Sc4ZnS2 (Cmcm) was studied in DFT-PBEsol (remark: doubtful: it relaxed to a cell whose proportions differ from the given one's by over 8%), where its density of states N(E) averaged over approximately EF ± 0.4 eV equals 0.665 states/eV per atom.
The V_{Pt}⁰ defect in tetragonal MoPtNi₂ (I4/mmm) (32-atom host supercell) was studied in vdW-DF-cx, where its density of states N(E) averaged over approximately EF ± 0.4 eV equals 0.913 states/eV per atom.
Within BEEF-vdW, tetragonal Ag₂CuSiS₄ (I4̄) is found to have a density of states N(E) averaged over approximately EF ± 0.4 eV of 0.617 states/eV per atom.
hexagonal Ba₂Ga₃Si (P6̄m2) was studied in PBEsol+D3, where its density of states N(E) averaged over approximately EF ± 0.4 eV equals 0.587 states/eV per atom.
The Nb_{Ti} defect (15-fold site) in Mn5Si3-type pentatitanium trisilicide (with 5% niobium) was studied in DFT-PBEsol, where its density of states N(E) averaged over approximately EF ± 0.4 eV equals 0.730 states/eV per atom.
Within DFT-r2SCAN, the Hf_{Mo} defect in A15 Mo₃Sn (Pm3̄n) (1 of 24 replaced) is found to have a density of states N(E) averaged over approximately EF ± 0.4 eV of 0.536 states/eV per atom.
Within HISS, the Pd_{Co} defect (8-fold site) in monoclinic Ru₃Co₃Ni₂Al₄ (P2/m) (with 11.1% palladium) is found to have a density of states N(E) averaged over approximately EF ± 0.4 eV of 0.249 states/eV per atom, a spin polarization P close to the Fermi level of -10.56 %, a total spin magnetic moment of the cell of 19.97 Bohr magnetons and a maximum site-projected spin moment of 1.725 Bohr magnetons.
The Co_{Ni} defect (next to 2 In, 8 Ni and 2 Ta) in tetragonal TaNi₆In (P4/mmm) (1 of 24 replaced) was studied in DFT-r2SCAN, where its density of states N(E) averaged over approximately EF ± 0.4 eV equals 0.603 states/eV per atom.
B2 TiRu was studied in DFT-r2SCAN, where its density of states N(E) averaged over approximately EF ± 0.4 eV equals 0.253 states/eV per atom.
A neutral Ge-on-Al antisite in Y3PtAl3Ge2 (P-62m) (27-atom cell) was studied in HISS+SOC, where its density of states N(E) averaged over approximately EF ± 0.4 eV equals 0.304 states/eV per atom.
tetragonal W₂B (ditungsten boride) (I4/mcm) was studied in vdW-DF3-opt2, where its density of states N(E) averaged over approximately EF ± 0.4 eV equals 0.555 states/eV per atom.
orthorhombic TaNbMnB₄ (Imm2) was studied in DFT-HSE06, where its density of states N(E) averaged over approximately EF ± 0.4 eV equals 0.189 states/eV per atom, its spin polarization P close to the Fermi level equals -0.55 % and its maximum site-projected spin moment equals 3.127 Bohr magnetons.
A neutral B interstitial in Ba3Sr3AgZn2 (P31m) (27-atom cell) was studied in PBEsol+D3(BJ), where its density of states N(E) averaged over approximately EF ± 0.4 eV equals 1.112 states/eV per atom.
Ta substituting for Sc in ScNi2In (Fm-3m) (1 in 8) was studied in optB88-vdW, where its density of states N(E) averaged over approximately EF ± 0.4 eV equals 0.672 states/eV per atom.
Within AM05, monoclinic Sr₂Mg₂ZnCu₃Si₄ (Cm) is found to have a density of states N(E) averaged over approximately EF ± 0.4 eV of 0.368 states/eV per atom.
The Ti_{Si}⁰ defect (next to 6 Mo) in hexagonal Ti₂MoC₂Si (P6̄m2) (48-atom host supercell) was studied in DFT-PBEsol, where its density of states N(E) averaged over approximately EF ± 0.4 eV equals 0.393 states/eV per atom.
orthorhombic Au₁₂AgIn₃ (Amm2) was studied in r²SCAN+SOC, where its density of states N(E) averaged over approximately EF ± 0.4 eV equals 0.297 states/eV per atom.
The Pt_{Mg}⁰ defect in tetragonal Mg₂Pt₉Ni (P4/mmm) (48-atom host supercell) was studied in DFT-r2SCAN, where its density of states N(E) averaged over approximately EF ± 0.4 eV equals 0.890 states/eV per atom, its spin polarization P close to the Fermi level equals -14.07 % and its maximum site-projected spin moment equals 1.013 Bohr magnetons.
Pb substituting for Ga in Hf4GaC2Se (P-6m2) (1 in 4) was studied in DFT-PBEsol, where its density of states N(E) averaged over approximately EF ± 0.4 eV equals 0.234 states/eV per atom.
Within DFT-PBEsol, orthorhombic La₂Au₄GaGe₃ (C222) is found to have a density of states N(E) averaged over approximately EF ± 0.4 eV of 0.359 states/eV per atom.
Within HSEsol, Sn substituting for Al (11-fold site) in Fe5Al8 (I-43m) (1 in 16) is found to have a density of states N(E) averaged over approximately EF ± 0.4 eV of 0.303 states/eV per atom, a spin polarization P close to the Fermi level of -12.95 %, a total spin magnetic moment of the cell of 21.01 Bohr magnetons and a maximum site-projected spin moment of 2.803 Bohr magnetons.
Hf substituting for Ta (site 2 of 2) in 6R-TaSe2 (R3m) (12.5% Hf) was studied in rVV10 (remark: doubtful: the cells may differ in a second way, such as a distortion that only some of them made, so their differences needn't come from the stated change), where its density of states N(E) averaged over approximately EF ± 0.4 eV equals 0.536 states/eV per atom.
Within DFT-r2SCAN, a neutral Pt vacancy (site 3 of 3) in Ca2Pt4AgGa3 (P-4m2) (40-atom cell) is found to have a density of states N(E) averaged over approximately EF ± 0.4 eV of 0.342 states/eV per atom.
AlGe27C4 (Cm) was studied in HSE12s, where its density of states N(E) averaged over approximately EF ± 0.4 eV equals 0.092 states/eV per atom.
Within DFT-PBEsol, the Nb_{Fe}⁰ defect (site 2 of 3) in rhombohedral Ta₂NbFe₉ (R3̄m) (36-atom host supercell) is found to have a density of states N(E) averaged over approximately EF ± 0.4 eV of 1.217 states/eV per atom, a spin polarization P close to the Fermi level of -6.54 %, a total spin magnetic moment of the cell of 21.33 Bohr magnetons and a maximum site-projected spin moment of 1.520 Bohr magnetons.
The Si_{Ni}⁰ defect in tetragonal SrNi₂Si₂ (I4/mmm) (25-atom host supercell) was studied in HISS, where its density of states N(E) averaged over approximately EF ± 0.4 eV equals 0.335 states/eV per atom.
The Au_{Ag} defect in monoclinic AgBiF₅ (C2/c) (1 of 4 replaced) was studied in WC, where its density of states N(E) averaged over approximately EF ± 0.4 eV equals 0.216 states/eV per atom.
Within DFT-PBEsol, orthorhombic TaNbZn₆ (Pmm2) is found to have a density of states N(E) averaged over approximately EF ± 0.4 eV of 0.537 states/eV per atom and a mixing energy relative to TaZn₃ and NbZn₃ in the P6̄m2 structure of 1.159 meV per atom.
Ti5MnPt6 (Immm) was studied in DFT-PBEsol, where its density of states N(E) averaged over approximately EF ± 0.4 eV equals 0.892 states/eV per atom, its spin polarization P close to the Fermi level equals -3.44 %, its modulus of rigidity (Hill average) equals 98.69 GPa, its aggregate Young's modulus Y (VRH) equals 255.7 GPa, its maximum site-projected spin moment equals 2.702 Bohr magnetons and its Poisson's ratio (Voigt–Reuss–Hill average) equals 0.296.
monoclinic Fe₅Pd (P2/m) was studied in DFT-PBEsol, where its density of states N(E) averaged over approximately EF ± 0.4 eV equals 0.911 states/eV per atom, its spin polarization P close to the Fermi level equals -33.35 %, its modulus of rigidity (Hill average) equals 77.12 GPa, its aggregate Young's modulus Y (VRH) equals 205.0 GPa, its maximum site-projected spin moment equals 2.854 Bohr magnetons and its Poisson's ratio (Voigt–Reuss–Hill average) equals 0.329.
Within HSE12s, TiNbSi4 (C2/m) is found to have a density of states N(E) averaged over approximately EF ± 0.4 eV of 0.331 states/eV per atom.
monoclinic Zr₃PdNi₃As₄ (Pm) was studied in HISS, where its density of states N(E) averaged over approximately EF ± 0.4 eV equals 0.162 states/eV per atom.